DFT results

Crystal & Symmetry & Functional & Remark & Magnetization M [μB per atom] \\
\hline
scheelite-type lanthanum orthoarsenate & - & r2SCAN meta-GGA & - & 0.00 \\
KCaBiCl$_6$ & P2$_1$ & HSE06 hybrid DFT & - & 0.00 \\
Nb$_2$Ru$_3$Zn & Cmmm & r2SCAN meta-GGA & - & 0.00 \\
Zr$_2$ON$_2$ & Ibca & r²SCAN+rVV10 & - & 0.00 \\
Fe$_5$GaAl$_4$ & P4/mmm & r2SCAN meta-GGA & - & 0.00 \\
CuMnCl$_3$ & C2/m & r²SCAN+U+rVV10 & - & 0.00 \\
osmium (Os) & Fm$\bar{3}$m & r2SCAN meta-GGA & - & 0.00 \\
Li$_3$PdH$_2$ & P4/mmm & r2SCAN meta-GGA & the magnetic order is undecided & 0.07 \\
Th$_2$N$_3$H & P3m1 & HSE06 hybrid DFT & - & 0.00 \\
YHfNi & P4/nmm & r²SCAN+rVV10 & - & 0.00 \\
CoNi$_3$Si$_8$ & Pm$\bar{3}$m & r2SCAN meta-GGA & - & 0.00 \\
NbSeSCl$_2$ & C2/m & r²SCAN+rVV10 & - & 0.00 \\
suredaite (PbSnS$_3$) & - & HSE06+D3 & - & 0.00 \\
LiBa$_3$N & C2/m & r2SCAN meta-GGA & - & 0.00 \\
PrLuO$_3$ & Pnma & r²SCANh & 4f moments left out & 0.00 \\
BaCu(CO3)F2 & Pbcm & r²SCAN+U+rVV10 & the magnetic order is undecided & 0.12 \\
K$_2$VTe$_3$O$_{12}$ & R$\bar{3}$m & r2SCAN meta-GGA & the magnetic order is undecided & 0.06 \\
Li5ScO4 & P2/m & r2SCAN meta-GGA & - & 0.00 \\
half-Heusler ZrPdSn & - & r2SCAN meta-GGA & - & 0.00 \\
half-Heusler MgPtSb & F-43m & DFT (PBEsol) & - & 0.00 \\
CuBe$_2$GaSe$_4$ & I$\bar{4}$ & HSE06 hybrid DFT & - & 0.00 \\
In$_2$TeSe$_4$ & I4/m & r²SCAN+rVV10 & - & 0.00 \\
CaHg2Se2S & Cmc21 & r²SCAN+rVV10 & - & 0.00 \\
K4IrO4 & C2/m & r2SCAN meta-GGA & - & 0.00 \\